Q: What does PBEsol give for MnTlSn [I4mm] (remark: without LO-TO splitting)?
A: The highest optical phonon frequency at Γ is 147 cm^-1.